First-principles data

Compound, Space group, Case, Method, Remark, Result
6-layer WS2 in AbA BcB CaC BcB CaC AbA stacking, -, "stacking order: bottom → top, anions: uppercase", DFT (LDA), not checked against measurements, "difference in mean electrostatic potential at the atomic sites (layer 2 minus layer 1, counted from the bottom) -67.1 mV; difference in mean electrostatic potential at the atomic sites (layer 3 minus layer 2, counted from the bottom) -77.9 mV; difference in mean electrostatic potential at the atomic sites (layer 4 minus layer 3, counted from the bottom) 76.7 mV; difference in mean electrostatic potential at the atomic sites (layer 5 minus layer 4, counted from the bottom) -78.0 mV; difference in mean electrostatic potential at the atomic sites (layer 6 minus layer 5, counted from the bottom) -91.3 mV"
GaP (F-43m) at 6.25% Te occupancy of the P site (1.5×10²¹ Te atoms per cm³), -, "neutral dopants on a regular lattice, r2SCAN cell of the dopant-free crystal, SOC off", HSE06 on r2SCAN geometries, this method missed its lab check; the sampled k-points may miss some valleys, EF relative to the VB edge 2.528 eV; optical m* for n-type carriers 0.399 m0; unscreened free-carrier plasma energy 2.31 eV
Ta(110) (clean surface), -, "ordered monolayer of the alkyne C10H18 (R-C≡CH → RCC* + ½ H2, R = octyl)", r2SCAN+rVV10 on rev-vdW-DF2 geometries, "not checked against measurements; a small difference, which magnifies errors", "ΔE per added molecule (3.72 → 4.35 molecules/nm², ΔE < 0 favorable) -4.7 eV; ΔE per added molecule (4.35 → 5.21 molecules/nm², ΔE < 0 favorable) -3.5 eV"
m-HfO2, -, "substitutional Lu on the Hf site complexed with substitutional Ta on the Hf site, charge -1, spin 1/2, about C1 symmetry, nucleus: O with 1 Ta at 2.03 Å and 2 Hf at 2.07 to 2.12 Å, 2.03 Å from the atom with the most spin", PBEsol on HSE06 geometries, -, ¹⁷O isotropic hyperfine coupling constant 3.71 MHz; ¹⁷O anisotropic hfi parameter (A∥ − a)/2 -2.82 MHz; ¹⁷O quadrupole coupling constant -1.49 MHz; ∫(ρ↑ − ρ↓) dV over the atom's Voronoi cell 0.035 electrons
Pt, Fm-3m, "Hf on Pt's site at the 1/2⟨110⟩ 60° dislocation, Burgers vector 1/2⟨110⟩, line along ⟨110⟩, glide plane (111), one defect per 8.3 Å of line", DFT-PBEsol, the same calculation in r2SCAN missed its lab check in other metals, dislocation binding energy Eb (Eb > 0 means attraction) 0.24 eV
adsorbed NO on Ir(111) with preadsorbed CH2CHCH2 at 2.9 per nm², -, simulation cell of 1.03 nm² in the surface plane, RPBE//rev-vdW-DF2, the same calculation in rev-vdW-DF2 missed its lab check on clean surfaces, E_ads (negative if bound) -1.42 eV; shift in adsorption energy vs. the clean surface (positive if weaker) 0.12 eV
aqueous cleavage of the Si-Sb bond of Si(OH)3-SbH2 (a cluster model of antimony-doped silicon) by water, -, "associative mechanism, in pure water, 3 extra water molecules treated explicitly", PBE0-D3(BJ)/SMD//B3LYP-D4, this method missed its lab check, ΔG of the product complex vs. separated reactants (25 °C) -57.6 kJ/mol
amorphous Ga-Zn oxide (Ga:Zn = 2:1), -, "Ga atom (bonded to 4 O; 2.23 Å from the defect) at interstitial H (charge +1; as a hydroxyl; nearest metals Ga at 2.2 Å, Ga at 2.4 Å, Ga at 2.6 Å, Ga at 3.1 Å and Zn at 3.3 Å)", HSE06 on r2SCAN geometries, such values missed their lab check; a learned potential made the glass, ⁷¹Ga quadrupolar coupling constant C_Q -11.6 MHz